Ca2Sn3O8 [R-3m] by r²SCAN+rVV10 → volumetric mass density 5.23 g/cm3, energy above the convex hull of competing phases 43 meV atom⁻¹, cohesive energy 5.28 eV atom⁻¹
NbMoN [I41md] by DFT (r2SCAN) → compression modulus 283 GPa
Cu5NiGa2S8 [P-42m] by DFT (r2SCAN) → E_f -0.51 eV atom⁻¹
RhVO4 [Cc] by r²SCAN+U → site magnetic moment (max.) 0.79 Bohr magnetons, magnetisation μ0M 0.00 T
La2Nb12W3O37 [C2/m], wavelength: 633, thickness: 10 by PBEsol, from the optical spectrum → intraband plasma energy ħω_p 2.13 eV
ScTiWC3 [P3m1] by DFT (r2SCAN) → compression modulus 264 GPa
ordered BeTe0.8S0.2 [I-4] by r²SCAN+rVV10 → volumetric mass density 4.74 g/cm3, energy above the convex hull of competing phases 39 meV atom⁻¹, cohesive energy 3.83 eV atom⁻¹
MnHfSi2Se6 [R3] by HSE06+D3 → calculated lowest direct bandgap 1.86 eV, volumetric mass density 5.58 g/cm3, energy above the convex hull of competing phases 21 meV atom⁻¹